Calculated properties

Task: estimate the DFT-r2SCAN result for Ba2Cu2HfS5 in C2/m.
Answer: highest phonon frequency 339 cm-1, highest longitudinal phonon frequency at gamma 337 cm-1, mean phonon frequency 170 cm-1, Debye temperature of the mean phonon frequency 326 K, widest phonon gap 9 cm-1 and zero point energy 31.6 meV/atom

Q: What does DFT-r2SCAN give for hexagonal Al$_{4}$C$_{4}$Si?
A: The largest longitudinal e is 0.34 C/m², the largest longitudinal d is 0.8 pC/N, the largest shear d is 0.6 pC/N, the size of hydrostatic d is 0.9 pC/N, the largest longitudinal g is 5.8 mV m/N and the largest thickness coupling k2 is 0.2 %.